First-principles data

- chlorine-passivated Si(100)-2×1 surface with one chlorine atom on each dimer atom, etch step (*Si)2(*SiCl)SiCl + CF3(g) → (*Si)2SiCl(CF3) + *SiCl• (CF3• breaking the Si-Si dimer bond), periodic slab with a lateral area of 1.18 nm²: r²SCAN+rVV10 (remark: not checked against measurements) adsorption energy before reaction (negative if bound) -0.18 eV, reaction energy (from the separated reactants to the product) -0.28 eV
- amorphous HfO2 with 6.7 OH per nm², reaction O-H* + InMe3 → O-InMe2* + CH4 (first ligand exchange), 1.19 nm² cell: HSE06-D3(BJ)//r²SCAN+rVV10 (remark: not checked against measurements; one patch of a glass that a learned potential made) adsorption energy before reaction (negative if bound) -1.26 eV, reaction energy (from the separated reactants to the separated products) -2.10 eV, reaction energy (from the separated reactants to the separated products, at the best site found) -2.14 eV, reaction energy (from the separated reactants to the adsorbed products, before desorption) -2.32 eV, desorption energy of the gaseous product 0.22 eV
- clean (110) surface of RuO2, reaction MeOH → OMe* + H* (dissociative adsorption), 1.18 nm² slab cell: RPBE//r²SCAN+rVV10 (remark: not checked against measurements; its electronic state is in doubt; r2SCAN+rVV10's magnetism here may be an artefact) adsorption energy before reaction (negative if bound) -0.68 eV, reaction energy (from the separated reactants to the product) -0.76 eV
- adsorbate-free NiO(100), etch step COF2(g) → COF (on 1 Ni and 1 O) + F (on 2 Ni), with the surface's Ni-O parted (COF2 breaking its C-F bond), lateral cell area of 1.38 nm²: RPBE//r²SCAN+rVV10 (remark: not checked against measurements; no Hubbard U; the adsorbed state is a chemically bound adduct; the path starts from an adduct) adsorption energy before reaction (negative if bound) 0.01 eV
- α-cristobalite SiO2(101) slab with 4.9 single Si–OH groups per square nanometer of surface, reaction O-GeF3* + H2O → O-GeF2(OH)* + HF (co-reactant's ligand exchange; following O-H* + GeF4 → O-GeF3* + HF; the grafted Ge is bonded to one O of the surface), periodic cell with a 1.63 nm² cross section: rev-vdW-DF2//r²SCAN+rVV10 (remark: not checked against measurements) adsorption energy before reaction (negative if bound) -0.73 eV, reaction energy (from the separated reactants to the separated products) -0.05 eV, reaction energy (from the separated reactants to the adsorbed products, before desorption) -0.72 eV, desorption energy of the gaseous product 0.67 eV
- hydroxylated rutile SnO2(110) with 4.7 terminal OH and 4.7 μ-OH per nm², reaction O-H* + SnBr4 → O-SnBr3* + HBr (first ligand exchange), 1.29 nm² slab cell: RPBE//r²SCAN+rVV10 (remark: not checked against measurements; sensitive to the slab's thickness) adsorption energy before reaction (negative if bound) 0.71 eV, reaction energy (from the separated reactants to the separated products) 1.10 eV, reaction energy (from the separated reactants to the adsorbed products, before desorption) 1.17 eV, desorption energy of the gaseous product -0.07 eV
- Ge(110) surface with each topmost Ge atom bonded to one H atom, etch step (*Ge)(*GeH)2GeI + HI(g) → (*GeH)2GeI2 + *GeH (HI breaking the Ge-Ge back bond), periodic slab with a lateral area of 1.36 nm²: HSE06-D3(BJ)//r²SCAN+rVV10 (remark: not checked against measurements) adsorption energy before reaction (negative if bound) -0.27 eV
- amorphous Si2N2O with 1.7 × 10¹⁴ NH2/cm², 3.4 × 10¹⁴ OH/cm² and 3.4 × 10¹⁴ NH/cm², etch step (*N)(*O)2Si(NH2) + HCl(g) → (*N)(*O)2SiCl + NH3(g) (HCl replacing NH2), reacting Si: initial d(Si-O) = 1.63, 1.64 Å, d(Si-N) = 1.71, 1.72 Å, 1.71 Å bond broken, 1.18 nm² supercell: r²SCAN+rVV10 (remark: not checked against measurements; a proton is already shared or passed in the adsorbed state; one patch of a glass that a learned potential made; one site of one small amorphous model; the surface is metastable, as it has a lower form) adsorption energy before reaction (negative if bound) -0.83 eV
- (0001) surface of β-Si3N4 terminated by OH (6.0 nm⁻²) and NH (6.0 nm⁻²), etch step (*N)Si(OH)3 + H2O(g) → *NH + Si(OH)4(g) (H2O breaking the last Si-N back bond, with a neighbouring group of the surface as the proton's relay; once the site has reacted with 2 H2O), periodic slab with a lateral area of 1.50 nm²: HSE06-D3(BJ)//r²SCAN+rVV10 with a ωB97M-V cluster correction (remark: not checked against measurements; the reference surface relaxed to a lower form; the surface is metastable, as it has a lower form) adsorption energy before reaction (negative if bound) -0.60 eV, reaction energy (from the separated reactants to the separated products) 0.35 eV, reaction energy (from the separated reactants to the adsorbed products, before desorption) -0.71 eV
- a-Al2O3 surface, F surface density 7.2 nm⁻², ligand transfer F* + AlCl2(CH3) → Cl* + AlFCl(CH3), which hands Cl to a top Al atom (originally bonded to 2 O and 2 F), lateral cell area of 1.11 nm²: RPBE//r²SCAN+rVV10 (remark: not checked against measurements; one patch of a glass that a learned potential made; the surface is metastable, as it has a lower form) adsorption energy before reaction (negative if bound) -0.87 eV, reaction energy (from the separated reactants to the separated products) 0.06 eV, reaction energy (from the separated reactants to the adsorbed products, before desorption) -0.43 eV, desorption energy of the gaseous product 0.49 eV
- fluorine-terminated m-ZrO2(-111) with a F surface density of 18.0 nm⁻², ligand transfer F* + HCOOH → HCOO* + HF, which hands HCOO to a top Zr atom (originally bonded to 5 F and 3 O), lateral cell area of 1.33 nm²: RPBE//r²SCAN+rVV10 (remark: not checked against measurements; the starting site has a lower form; the surface is metastable, as it has a lower form) adsorption energy before reaction (negative if bound) -0.21 eV, reaction energy (from the separated reactants to the adsorbed products, before desorption) 0.87 eV, reaction energy (from the separated reactants to the separated products, in the surface's lowest form found) -0.08 eV
- GaP(110) slab, otherwise clean, reaction AsH2C(CH3)3(g) + CH3* → AsHC(CH3)3* + CH4(g) (exchange with a surface group; the molecule's H atom bonds to the surface group's C atom, and the rest of the molecule stays on the surface) at a surface Ga atom, hydrogen attached to an adjacent phosphorus atom, in-plane cell area 1.25 nm²: HSE06-D3(BJ)//r²SCAN+rVV10 (remark: not checked against measurements) adsorption energy before reaction (negative if bound) -1.27 eV, reaction energy (from the separated reactants to the separated products) -0.79 eV, reaction energy (from the separated reactants to the adsorbed products, before desorption) -1.07 eV, desorption energy of the gaseous product 0.28 eV
- clean GaN(10-10) under −1.5% biaxial strain, reaction Ga(CH3)3(g) → Ga(CH3)2* + CH3* (dissociative adsorption; Ga(CH3)2 goes to the N atom and CH3 to the Ga atom) at two bonded surface atoms (bare Ga and bare N), 1.28 nm² slab cell: HSE06-D3(BJ)//r²SCAN+rVV10 (remark: not checked against measurements) adsorption energy before reaction (negative if bound) -1.88 eV, reaction energy (from the separated reactants to the product) -2.77 eV
- Cl-terminated Si0.5Ge0.5(100)-(2×1) with one Cl per dimer atom, etch step (*Si)SiCl3 + HCl(g) → *SiH + SiCl4(g) (HCl breaking the last Si-Si back bond; once the site has reacted with 2 HCl), Si site with initial bond lengths Si–Cl 2.04, 2.04, 2.04 Å and Si–Si 2.38 Å, 2.38 Å bond cleaved, 1.22 nm² cell: HSE06-D3(BJ)//r²SCAN+rVV10 (remark: not checked against measurements; includes the strain of a crowded layer; one random arrangement of the alloy) adsorption energy before reaction (negative if bound) -0.18 eV
- hydroxylated hexagonal La2O3(0001), with 10.0 OH per nm², reaction O-AlMeCl* + H2O → O-AlCl(OH)* + CH4 (co-reactant's ligand exchange; following O-H* + AlMe2Cl → O-AlMeCl* + CH4; the grafted Al is bonded to one O and one OH of the surface), 1.20 nm² cell: rev-vdW-DF2//r²SCAN+rVV10 (remark: not checked against measurements) adsorption energy before reaction (negative if bound) -0.79 eV, reaction energy (from the separated reactants to the separated products) -1.48 eV, reaction energy (from the separated reactants to the separated products, at the best site found) -1.53 eV, reaction energy (from the separated reactants to the adsorbed products, before desorption) -1.61 eV, desorption energy of the gaseous product 0.13 eV
- hydroxylated anatase TiO2(001) with 4.7 terminal OH/nm², etch step *Ti + *OH + HI(g) → *Ti-I + H2O(g) (HI turning OH into H2O), lateral cell area of 1.28 nm²: HSE06-D3(BJ)//r²SCAN+rVV10 (remark: not checked against measurements) adsorption energy before reaction (negative if bound) -0.46 eV, reaction energy (from the separated reactants to the separated products) 1.12 eV, reaction energy (from the separated reactants to the separated products, at the best site found) -0.11 eV, reaction energy (from the separated reactants to the adsorbed products, before desorption) -0.71 eV